Cu (Fm-3m), Ru-S complex formed by replacing two Cu atoms with one Ru and one S, 108-site supercell | RPBE on rescaled r2SCAN geometries (remark: the same calculation in r2SCAN missed its lab check on indium's pairs in Cu and Ag) | binding energy (of the most stable configuration found, positive if they attract): 0.203 eV